First-principles data

additional Cl atom in a-TiN, in one cell, at the most stable site, with nearby atoms Ti 2.37, Ti 2.46, Ti 2.53, Ti 2.61, N 2.67, Ti 2.77 Å away, without zero-point energy; DFT-r2SCAN (remark: not checked against measurements; the glass itself settled at a site, which makes this unsure; a most stable site has a host atom moved to another place, and a lower one may have been missed; a learned potential made the glass); solution energy E_sol at the lowest-energy site (per atom, referenced to Cl₂ gas) -1.65 eV
O vacancy decorated with 2 H atoms near the amorphous Hf₀.₅Zr₀.₅O₂/amorphous SiO₂ interface, 1.2 Å into the amorphous Hf0.5Zr0.5O2 from interface 1; DFT-HSE06 (remark: one site in one model; the passivant doesn't stay bonded at the defect; its depth differs with its charge; this method missed its lab check); one third of the trace of the 177Hf hyperfine tensor A, atom with the most spin, charge state +3 -18.2 MHz